monoclinic TaNbO5 (Cm); DFT (PBE); hole mass (harmonic mean over directions): 1.269 m_e
tetragonal Cs3CdCl5 (I4/mcm); DFT (PBEsol) (remark: doubtful); hole mass (harmonic mean over directions): 2.381 m_e